Computed values

r²SCAN gives a Zn atom (bonded to 4 O; 3.03 Å from the defect) at an O vacancy holding one H (charge -1; as H on metal; the missing O was bonded to 2 In and 2 Zn; nearest metals Zn at 1.8 Å, In at 1.9 Å, In at 1.9 Å, Zn at 2.5 Å and Zn at 3.1 Å) in non-crystalline In–Ga–Zn oxide with [In]:[Ga]:[Zn] = 5:1:6 (remark: such values missed their lab check; a learned potential made the glass; the structure isn't a minimum in HSE06; metals trap two of the electrons, and in HSE06 such forms are almost never as stable as charge +1) a ⁶⁷Zn quadrupolar coupling constant C_Q of -20.4 MHz and an asymmetry η_Q of the quadrupole coupling tensor of 0.84. r2SCAN-D4//ωB97X-D3(BJ) gives gaseous FeH2 (name: iron dihydride) an EA_ad of 1.26 eV. r2SCAN with semicore states gives an O atom (bonded to 4 In at 2.18 to 2.38 Å) in amorphous In2O3 (pristine structure from quench run 5) (remark: such values missed their lab check; a learned potential made the glass) a ¹⁷O QCC (C_Q) of 3.97 MHz. HSE predicts that silver incorporated on the zirconium sublattice (AgZr) in monoclinic ZrO2 (total magnetization (μB): 0 for q = +1, 1 for q = 0) (remark: the same atoms are lower as another defect; the spin is unsure; one charge is never the lowest (negative U)) has a (+/0) CTL above the VBM of 1.70 eV and a (+/0) CTL below the CBM of 3.59 eV. rev-vdW-DF2 on r2SCAN+rVV10 geometries gives isolated Re atom on a suspended pristine 1T-PtS2 monolayer (remark: not checked against measurements; assumes that the spin changes freely; at its deepest site the atom has taken the place of one Pt, which it pushed off) an out-of-plane migration barrier through the layer, starting at the deepest site of 1.61 eV. LAK on r2SCAN geometries gives a Zn atom (with a share of the trapped electrons; neighbours O at 1.79, 1.83 and 2.50 Å; nearest metal Zn at 2.81 Å; 2.21 Å from the defect) at an O vacancy (charge 0; the missing O was bonded to 1 Ga and 2 Zn; nearest metals Ga at 1.5 Å, Zn at 1.5 Å, Zn at 2.2 Å, Zn at 3.2 Å and Zn at 3.6 Å) in amorphous Ga-Zn-O with Ga:Zn = 1:5 (remark: such values missed their lab check; a learned potential made the glass) a ⁶⁷Zn quadrupolar coupling constant C_Q of -56.6 MHz and an asymmetry η_Q of the quadrupole coupling tensor of 0.02. GGA-PBEsol gives ZrO2 (polar orthorhombic, No. 29) doped with La and Mo on 12.5% and 6.25% of the cation sites respectively (fully relaxed, single Zr26La4Mo2O64 SQS) (remark: not checked against measurements) a lattice constant a of 5.335 Å, a lattice constant b of 5.132 Å and a cell length c of 5.145 Å. r2SCAN+rVV10 gives the band of the bend of CH bonded to two C and Ru (mixed with the C-C stretch of CH bonded to two C and Ru; the 5th highest in wavenumber of 7 such; 2 modes per cell) at the reacting site after the step RuCp2 → Ru(C5H5)* + C5H5* on Ru(0001), with a quarter layer of O in hcp hollows (2×2) (1.0 nm² cell) (remark: such values missed their lab check in r2SCAN+rVV10; the product may have lower forms) a harmonic vibrational frequency (intensity-weighted average) of 956 cm-1 and a harmonic vibrational frequency upon H-to-D isotopic substitution of 745 cm-1. LAK on r2SCAN geometries predicts that an O atom (bonded to 2 In and 1 Ga; 2.96 Å from the defect) at an O vacancy with one H 4.2 Å away (charge -1; as H on metal; the missing O was bonded to 2 In, 1 Ga and 1 Zn; the metals nearest to the vacant site are In at 1.6 Å, In at 2.0 Å, Zn at 2.2 Å, Ga at 3.3 Å and Ga at 3.4 Å) in amorphous InGaZnO4 (remark: such values missed their lab check; a learned potential made the glass; metals trap two of the electrons, and in HSE06 such forms are almost never as stable as charge +1) has a ¹⁷O QCC (C_Q) of 5.66 MHz. harmonic transition-state theory on r2SCAN+rVV10//rev-vdW-DF2 gives the surface reaction NH3_ads → NH2_ads + H_ads on single-crystal Rh(100) (remark: the same calculation in rev-vdW-DF2 missed its lab check on barriers) a log₁₀ of the forward rate constant k_f (s⁻¹) at 200 °C of 3.2, a log₁₀ of the forward rate constant k_f (s⁻¹) at 300 °C of 4.7, a log₁₀ of the forward rate constant k_f (s⁻¹) at 400 °C of 5.8, a log10(k_rev/s⁻¹) at 300 °C, per site at unit coverages of 2.3 and a log10 of the reactive sticking coefficient at 300 °C of -0.2. HSE06 + transition-state theory with a kT/h prefactor gives a Si₂Ge≡Si• centre near the HfO2/SiO2/Si0.75Ge0.25(001) interface, Si0.75Ge0.25 pseudomorphically strained to Si (0.4 Å into the Si0.75Ge0.25 from interface 1, the upper (001) face of Si0.75Ge0.25 against SiO2, total charge 0, reaction: Si-H + H2O → Si-OH + H2) (remark: one path at one site in one model; the products have a lower arrangement; not checked against measurements) a log10(k_rev/s⁻¹) with zero-point energy correction at 125 °C of -5.0 and a log10(k_rev/s⁻¹) with zero-point energy correction at 400 °C of 2.6. HSE gives interstitial S in zinc-blende GaP [F-43m] (in the lowest form on its migration path) (remark: not checked against measurements) an Ω_rel at q = 0 of 21.3 Å3.